Calculated properties

## aluminum nitride (AlN), lithium–beryllium defect pair (Li_Al–Be_Al), charge -1, spin 1, about C1 symmetry, nucleus: Be with 4 N at 1.78 to 1.84 Å, part of the defect, 1.78 Å from the atom with the most spin
r2SCAN on HSE06 geometries results
A_iso(⁹Be): 2.37 MHz
⁹Be anisotropic hyperfine parameter b (A∥ = a + 2b): -0.49 MHz
⁹Be nuclear quadrupolar coupling constant CQ: 0.23 MHz
site spin magnetisation (Voronoi-cell integration): -0.007 electrons